LAK on r2SCAN geometries predicts that an O atom (bonded to 1 In, 2 Ga and 1 Zn at 1.95 to 2.23 Å) in a-InGaZnO$_{4}$ (cooling rate 270 K/ps) (melt-quench model no. 4, without defects) (remark: such values missed their lab check; a learned potential made the glass) has a C_Q (e²qQ/h) of ¹⁷O of -1.42 MHz.